Simulation summary

- IrNiTiZn (space group I-4m2, No. 119), 193Ir Mössbauer parameters: r2SCAN isomer shift against Ir metal (Ir) 0.94 mm/s
- Sc3Rh2IrSn3 (space group P-62m), 193Ir Mössbauer spectrum: r2SCAN isomer shift against Ir metal (Ir) 0.17 mm/s